DFT results

* the aqueous cleavage of the Ge-Si bond of Ge(SiH3)(OH)2-SiH3 (a cluster model of SiGe) by HF2⁻, 2 further explicit waters, etchant at 1 mol/L, associative path: ωB97M-V/C-PCM//B3LYP-D4 (remark: this method missed its lab check) ΔGRC relative to isolated reactants (T = 25 °C) 13.1 kJ mol⁻¹, Gibbs free energy of the first transition state (Ge-F bond formation and 3 H transfers) relative to the separated reactants at 25 °C 59.7 kJ mol⁻¹, ΔG of the adduct intermediate with respect to the separate reactants at 25 °C 32.1 kJ mol⁻¹, ΔG(TS2, Ge–Si cleavage + 2 H transfers) vs. separated reactants at 25 °C 129.2 kJ mol⁻¹, G(product complex) − G(separated reactants) at 25 °C -34.6 kJ mol⁻¹
* the aqueous cleavage of the Si-N bond of Si(NH2)2(OH)-NHSiH3 (a cluster model of silicon nitride) by HO2⁻ (keeping its O-O bond), 3 further explicit waters, etchant at 1 mol/L, associative path: PBE0-D3(BJ)/SMD//B3LYP-D4 (remark: this method missed its lab check) ΔGRC relative to isolated reactants (T = 25 °C) -6.2 kJ mol⁻¹, ΔG‡(TS1) vs. separated reactants (Si–O formation, 25 °C) 45.2 kJ mol⁻¹, ΔG for forming the first intermediate, an adduct, from the separate reactants at 25 °C -3.0 kJ mol⁻¹, ΔG of the second intermediate vs. separated reactants (adduct, 25 °C) 27.8 kJ mol⁻¹, free energy of the third transition state (Si-N bond breaking) with respect to the isolated reactants at 25 °C 45.6 kJ mol⁻¹, G(product complex) − G(separated reactants) at 25 °C -10.6 kJ mol⁻¹
* aqueous reaction of H3PO4 with the Si model cluster SiH3-SiH3 that cleaves its Si–Si bond, 1 M etchant, +3 explicit H2O, direct reaction, no adduct formed: PBE0-D3(BJ)/SMD//B3LYP-D4 (remark: this method missed its lab check) ΔGRC relative to isolated reactants (T = 25 °C) 31.6 kJ mol⁻¹, free-energy barrier from the separated reactants for Si–O bond formation and Si–Si bond cleavage with 2 hydrogen transfers at 25 °C 129.9 kJ mol⁻¹, G(product complex) − G(separated reactants) at 25 °C -34.5 kJ mol⁻¹
* the aqueous cleavage of the Si-O bond of Si(CH=CH2)(OH)2-OSiH3 (a cluster model of a low-k film or a silane's monolayer) by H3PO4, 3 further explicit waters, etchant at 1 mol/L, associative path: PBE0-D3(BJ)/SMD//B3LYP-D4 (remark: this method missed its lab check) ΔGRC relative to isolated reactants (T = 25 °C) 12.9 kJ mol⁻¹, ΔG‡(TS1) vs. separated reactants (Si–O formation, 25 °C) 55.2 kJ mol⁻¹, ΔG for forming the first intermediate, an adduct, from the separate reactants at 25 °C 50.7 kJ mol⁻¹, relative Gibbs energy of TS2 (hydrogen transfer, 25 °C, separated reactants as zero) 78.8 kJ mol⁻¹, ΔG of the second intermediate vs. separated reactants (adduct, 25 °C) 67.1 kJ mol⁻¹, G(product complex) − G(separated reactants) at 25 °C 14.1 kJ mol⁻¹
* wet-etch step in which H2SO4 in water breaks the Ge-O bond of Ge(OH)3-OSiH3 (cluster model of the oxide formed on SiGe), 1 M pre-complexed etchant, +3 explicit H2O, associative route: ωB97M-V/SMD//B3LYP-D4 (remark: this method missed its lab check) ΔGRC relative to isolated reactants (T = 25 °C) 16.6 kJ mol⁻¹, relative Gibbs energy of TS1 (Ge-O bond forming and H transfer, 25 °C, separated reactants taken as zero) 28.6 kJ mol⁻¹, ΔG for forming the first intermediate, an adduct, from the separate reactants at 25 °C 23.2 kJ mol⁻¹, relative Gibbs energy of TS2 (hydrogen transfer, 25 °C, separated reactants as zero) 35.5 kJ mol⁻¹, ΔG of the second intermediate vs. separated reactants (adduct, 25 °C) 35.3 kJ mol⁻¹, G_rel of the 3rd TS (H transfer, T = 25 °C, zero at separated reactants) 38.7 kJ mol⁻¹
* aqueous-phase Si–Si bond scission by water (aided by H3PO4) in the SiH2(SiH3)-SiH3 cluster model of Si, 1 M etchant, +3 explicit H2O, direct reaction, no adduct formed: PBE0-D3(BJ)/SMD//B3LYP-D4 (remark: this method missed its lab check) ΔGRC relative to isolated reactants (T = 25 °C) 24.9 kJ mol⁻¹, free-energy barrier from the separated reactants for Si–O bond formation and Si–Si bond cleavage with 3 hydrogen transfers at 25 °C 140.2 kJ mol⁻¹, G(product complex) − G(separated reactants) at 25 °C -14.8 kJ mol⁻¹
* aqueous cleavage of the B-N bond of B(OH)2-NHB(NH2)2 (a cluster model of boron nitride) by HF2⁻, 3 added explicit waters, c(etchant) = 1 mol/L, along the associative path: ωB97M-V/C-PCM//B3LYP-D4 (remark: this method missed its lab check) ΔGRC relative to isolated reactants (T = 25 °C) 45.2 kJ mol⁻¹, ΔG‡(TS1) vs. separated reactants (B–F formation, 25 °C) 74.3 kJ mol⁻¹, ΔG for forming the first intermediate, an adduct, from the separate reactants at 25 °C 47.4 kJ mol⁻¹, G(TS2, 2 H transfers) − G(separated reactants) at 25 °C 60.9 kJ mol⁻¹, ΔG of the second intermediate vs. separated reactants (adduct, 25 °C) 16.8 kJ mol⁻¹, free energy of the third transition state (B-N bond breaking) with respect to the isolated reactants at 25 °C 25.8 kJ mol⁻¹
* the aqueous cleavage of the Si-Ge bond of SiH3-GeH3 (a cluster model of SiGe) by OH⁻, 3 further explicit waters, etchant at 1 mol/L, associative path: ωB97M-V/C-PCM//B3LYP-D4 (remark: this method missed its lab check) ΔGRC relative to isolated reactants (T = 25 °C) 39.7 kJ mol⁻¹, ΔG‡(TS1) vs. separated reactants (Si–O formation, 25 °C) 45.9 kJ mol⁻¹, ΔG for forming the first intermediate, an adduct, from the separate reactants at 25 °C 8.1 kJ mol⁻¹, Gibbs free energy change at 25 °C from the separated reactants to the second intermediate, with the bond broken and a new group bonded to the central atom -4.2 kJ mol⁻¹, G_rel of the 3rd TS (H transfer, T = 25 °C, zero at separated reactants) 2.1 kJ mol⁻¹, G(product complex) − G(separated reactants) at 25 °C -64.7 kJ mol⁻¹
* aqueous cleavage of the Si-O bond of SiH2(SiH3)-OH (a cluster model of silicon) by HF2⁻, 3 added explicit waters, c(etchant) = 1 mol/L, along the associative path: LC-ωPBE-D3(BJ)/SMD//B3LYP-D4 (remark: this method missed its lab check) ΔGRC relative to isolated reactants (T = 25 °C) 22.2 kJ mol⁻¹, ΔG‡(TS1) vs. separated reactants (Si–F formation, 25 °C) 61.0 kJ mol⁻¹, ΔG of the adduct intermediate with respect to the separate reactants at 25 °C 31.9 kJ mol⁻¹, ΔG(TS2, Si–O cleavage + 2 H transfers) vs. separated reactants at 25 °C 44.3 kJ mol⁻¹, G(product complex) − G(separated reactants) at 25 °C -0.1 kJ mol⁻¹
* Si nitride Si-N bond cleavage by HF2⁻ (SiF3-NHSiH3 cluster, aqueous phase), no further explicit waters, etchant at 1 mol/L, associative path: DLPNO-CCSD(T)/CBS//B3LYP-D4 plus ωB97M-V/SMD solvation (remark: this method missed its lab check; with so few waters the separated reactants lie too high, so the etchant seems too reactive) ΔGRC relative to isolated reactants (T = 25 °C) 10.8 kJ mol⁻¹, ΔG‡(TS1) vs. separated reactants (Si–F formation, 25 °C) 16.0 kJ mol⁻¹, ΔG for forming the first intermediate, an adduct, from the separate reactants at 25 °C -37.3 kJ mol⁻¹, Gibbs energy change from the separated reactants to transition state 2 (formation of the Si–F bond accompanied by hydrogen transfer) at 25 °C 8.3 kJ mol⁻¹, ΔG of the second intermediate vs. separated reactants (adduct, 25 °C) -101.1 kJ mol⁻¹, G(product complex) − G(separated reactants) at 25 °C -83.0 kJ mol⁻¹
* the aqueous oxidation of the Si-Si bond of SiH2-SiH2 in the ring SiH2(SiH2)3 (a cluster model of amorphous silicon) by H2O2, 3 further explicit waters, etchant at 1 mol/L, one-step oxidation: LC-ωPBE-D3(BJ)/SMD//B3LYP-D4 (remark: this method missed its lab check) ΔGRC relative to isolated reactants (T = 25 °C) 27.9 kJ mol⁻¹, Gibbs energy of the transition state relative to the separated reactants (2 Si-O bonds form, Si-Si breaks, O-O breaks and 3 H transfers, 25 °C) 137.2 kJ/mol, G(product complex) − G(separated reactants) at 25 °C -498.1 kJ mol⁻¹
* aqueous Ge–Si oxidation reaction between H2O2 and the GeH2(OH)–SiH3 molecular cluster model of SiGe, 3 extra explicit H2O, [etchant] = 1 M, multistep oxidation pathway: LC-ωPBE-D3(BJ)/SMD//B3LYP-D4 (remark: this method missed its lab check) ΔGRC relative to isolated reactants (T = 25 °C) 24.1 kJ mol⁻¹, Gibbs free energy of the first transition state (Si-O bond formation and 2 H transfers) relative to the separated reactants at 25 °C 86.8 kJ mol⁻¹, intermediate Gibbs free energy w.r.t. reactants at infinite separation (unbroken bond, 25 °C) 78.4 kJ mol⁻¹, Gibbs energy of the second transition state relative to the separated reactants (Ge-O forms, Ge-Si breaks, O-O breaks and 2 H transfers, 25 °C) 125.0 kJ/mol, G(product complex) − G(separated reactants) at 25 °C -425.2 kJ mol⁻¹